InGa2As3 [P3m1], -0.8% biaxial strain in the (10-10) plane; PET-MAD-S 1.6+D3(BJ) (machine-learned potential); mean atomic volume 24.1 Å^3/atom
CdHgCa2S4 [P3m1]; DFT (PBE); computed energy gap 0.88 eV
Na2PdC2 [P-3m1], -2% biaxial strain in the (0001) plane; DFT (PBE); E(ε) − E(0) 4.172 meV per atom; average in-plane normal stress (+ tensile, − compressive) -1.419 GPa
Cd4SnSiO8 [F-43m]; PBE+D3; electron band mass 0.19 m₀